* tetragonal SiGe in P-4m2, #115, Bi-for-Ge substitution (BiGe) (next to 4 Si), 1 in every 32 substituted: r²SCAN+rVV10 (remark: doubtful: it includes the strain energy of another functional's geometry) substitution energy 1.6 eV
* trigonal SnIr in P-3m1, #164, Sb-for-Ir substitution (SbIr), 1 in every 18 substituted: DFT (PBEsol) (remark: doubtful) substitution energy 1.3 eV
* H4MnAs3NS6 in R3, O substituting for N, 1 in 4: r²SCAN+rVV10 (remark: doubtful: it includes the strain energy of another functional's geometry) substitution energy 2.2 eV
* orthorhombic MgLi2Cl4 in Cmmm, #65, Zn-for-Mg substitution (ZnMg), 1 in every 4 substituted: PET-OMat-S+D3(BJ) (machine-learned potential) substitution energy 2.4 eV
* paramontroseite VO2, Ca-for-vanadium substitution (Ca_V), 1 in every 8 substituted: vdW-DF-cx (remark: doubtful: it includes the strain energy of another functional's geometry) substitution energy -0.4 eV
* CaIrO3 in Cmcm, In substituting for Ir, 1 in 6: r2SCAN meta-GGA substitution energy -1.5 eV
* cubic MnCsCl3, Sr-for-Mn substitution (SrMn), 1 in every 8 substituted: r2SCAN meta-GGA substitution energy -3.1 eV
* rhombohedral AlInPSb in R3m, #160, Mg-for-In substitution (MgIn) (next to 4 Sb), 1 in every 8 substituted: MS1 (remark: doubtful: it includes the strain energy of another functional's geometry) substitution energy -0.6 eV
* monoclinic AlIn5As2Sb4 in Pm, #6, Sn-for-In substitution (SnIn) (site 1 of 5), 1 in every 10 substituted: r²SCAN+rVV10 (remark: doubtful) substitution energy 0.9 eV
* orthorhombic VZn2O4 in Imma, #74, Au-for-Zn substitution (Au_Zn) (4-fold site), 1 in every 8 substituted: HSE06 hybrid DFT substitution energy 5.2 eV
* In2GaAlP4 in Amm2, Si substituting for P (next to 2 Ga and 2 In), 1 in 24: r2SCAN meta-GGA substitution energy 2.0 eV
* gurimite (V2Ba3O8), Na-for-Ba substitution (Na_Ba) (6-fold site), 1 in every 6 substituted: r²SCAN+rVV10 substitution energy 6.4 eV
* hexagonal NiHfP in P-6m2, #187, Al-for-Ni substitution (AlNi), 1 in every 12 substituted: DFT (PBEsol) substitution energy 2.0 eV
* beta-PbO2 in P42/mnm, Sn substituting for Pb, 1 in 8: DFT (PBEsol) substitution energy -2.4 eV
* tetragonal AlPt3 in I4/mcm, #140, Co-for-Al substitution (CoAl), 1 in every 8 substituted: DFT-LDA (remark: doubtful: it includes the strain energy of another functional's geometry) substitution energy 3.4 eV
* InGa2AlSb4 in P-42m, Ni substituting for Ga, 1 in 8: BEEF-vdW (remark: doubtful: it includes the strain energy of another functional's geometry) substitution energy 1.3 eV